formula; space group; system; functional; result
TaNi2Cu; I4/mmm; -; PBEsol; "lowest zone-centre optic mode frequency (negative when imaginary) 148.8 cm^-1; 300 K lattice-scattering resistivity in the basal plane 40.09 μΩ cm; c-axis ρe-ph at 300 K 66.99 μΩ cm; electron-phonon coupling constant λ 0.367; electron mean free path at 300 K 8.045 nm"
BiCs₂OF₅; No. 107; in the Cs₂SbOF₅ lattice; LDA; calculated lowest direct band-gap energy E_dir 1.355 eV